PBEsol run on Ti4V2CN (P-3m1, no. 164) finished: volume per atom = 12.7 A^3/atom
PBEsol run on Sn2Ge5C (P3m1, no. 156) finished: volume per atom = 22.7 A^3/atom